Formula  Space group  System  experimental value  Theory  Remark  Result
Hf₂GeN₄  I4̄2d, No. 122  ε = +2.4% along [001], all other strain components zero  -  r²SCAN+D3(BJ)-ATM+SOC  -  calculated smallest valence-to-conduction band gap at the same k-point 2.204 eV
stannite-type HgCu₂GeS₄  -  uniaxial strain ε = -1.5% along [110]  unstrained HgCu2GeS4 (high-temperature orthorhombic, Pmn21): band gap 1.6 eV  PBEsol+D3(BJ)  doubtful: the gap is so narrow that the bands may be crossed or inverted  calculated band gap 0.07 eV
Sn₃Se₄Te₂  P3̄m1, No. 164  -  -  rVV10  without LO-TO splitting  maximum zone-center phonon frequency (no LO-TO splitting) 205 cm^-1
2H-Ge  -  (112̄0) in-plane biaxial strain of -1.2%  -  Tersoff (force field)  -  lowest zone-center optical phonon frequency (negative if imaginary) 109.4 cm^-1
MgBe₂F₆ (magnesium beryllium fluoride)  P3̄1m, No. 162  -  -  PBEsol  -  cell volume per atom 8.5 Å³/atom
NaLiSe (sodium lithium selenide)  P4/nmm, No. 129  -  -  PBEsol  -  calculated smallest valence-to-conduction band gap at the same k-point 2.398 eV
full-Heusler AlFeCo₂  -  uniaxial strain ε = -3.6% along [001]  -  HSE06  -  cell volume per atom 11.3 Å³/atom
Hf₂ZrVN₄ (hafnium zirconium vanadium nitride)  Pmm2, No. 25  -  -  TM  -  E_form -1.59 eV per atom